Computed values

Sr5Ca2Bi5 (C2/m) by r²SCAN+rVV10 -> occupation n_6s per Bi atom 1.8, centroid of the occupied Bi 6s PDOS (EF = 0) -9.81 eV, occupation n_6p per Bi atom 4.8, centroid of the occupied Bi 6p PDOS (EF = 0) -1.17 eV
Ba2CaSe3 (P-3m1) by r²SCAN+rVV10 -> occupation n_5p per Ba atom 6.0, occupied Ba 5p band center relative to the valence band maximum -12.01 eV, occupation n_4p per Se atom 5.4, occupied Se 4p band center relative to the valence band maximum -1.09 eV
HfTi2Nb3 (P-1) by r²SCAN -> occupation n_5d per Hf atom 3.0, centroid of the occupied Hf 5d PDOS (EF = 0) -1.58 eV, occupation n_3d per Ti atom 2.8, centroid of the occupied Ti 3d PDOS (EF = 0) -1.20 eV, occupation n_4d per Nb atom 4.4, centroid of the occupied Nb 4d PDOS (EF = 0) -1.59 eV
MgGa2Te3Se (P1) by r²SCAN+rVV10 -> occupation n_4s per Ga atom 1.1, occupied Ga 4s band center relative to the valence band maximum -6.78 eV, occupation n_4p per Ga atom 1.9, occupation n_5s per Te atom 1.7, occupied Te 5s band center relative to the valence band maximum -10.56 eV, occupation n_5p per Te atom 4.5
CaAc2IrO6 (P21/c) by r²SCAN -> occupation n_2p per O atom 4.9, occupied O 2p band center relative to the valence band maximum -3.72 eV
K2PbHgO4 (P2/m) by r²SCAN -> occupation n_5d per Hg atom 9.9, occupied Hg 5d band center relative to the valence band maximum -5.32 eV, occupation n_2p per O atom 5.0, occupied O 2p band center relative to the valence band maximum -2.21 eV
C28H12F2I2N4S12 (P-1) by r²SCAN+rVV10 -> occupation n_2p per C atom 2.5, centroid of the occupied C 2p PDOS (EF = 0) -6.24 eV, occupation n_1s per H atom 0.6, centroid of the occupied H 1s PDOS (EF = 0) -6.87 eV, occupation n_2p per N atom 3.5, centroid of the occupied N 2p PDOS (EF = 0) -4.67 eV
La2Rh3Sb2 (I213) by r²SCAN -> occupation n_5s per Sb atom 1.6, centroid of the occupied Sb 5s PDOS (EF = 0) -9.50 eV, occupation n_5p per Sb atom 3.5, centroid of the occupied Sb 5p PDOS (EF = 0) -2.81 eV
CdSO3 (P21/c) by r²SCAN -> occupation n_4d per Cd atom 10, occupied Cd 4d band center relative to the valence band maximum -6.98 eV, occupation n_3p per S atom 2.1, occupied S 3p band center relative to the valence band maximum -5.46 eV, occupation n_2p per O atom 5.0, occupied O 2p band center relative to the valence band maximum -3.75 eV
Bi2MnScO6 (C2/c) by r²SCAN+U -> occupation n_6s per Bi atom 1.7, occupied Bi 6s band center relative to the valence band maximum -8.59 eV, occupation n_6p per Bi atom 1.4, occupied Bi 6p band center relative to the valence band maximum -3.82 eV, occupation n_3d per Mn atom 4.9, occupied Mn 3d band center relative to the valence band maximum -3.48 eV
Rh2Ga3 (I4/mmm) by r²SCAN -> occupation n_4d per Rh atom 8.4, centroid of the occupied Rh 4d PDOS (EF = 0) -2.94 eV, occupation n_4s per Ga atom 1.0, centroid of the occupied Ga 4s PDOS (EF = 0) -7.37 eV, occupation n_4p per Ga atom 2.0, centroid of the occupied Ga 4p PDOS (EF = 0) -4.70 eV
RbPtNp2S4 (Cmcm) by r²SCAN -> occupation n_4p per Rb atom 6.0, centroid of the occupied Rb 4p PDOS (EF = 0) -11.35 eV, occupation n_5d per Pt atom 8.9, centroid of the occupied Pt 5d PDOS (EF = 0) -2.99 eV, occupation n_6d per Np atom 2.1, occupation n_5f per Np atom 4.1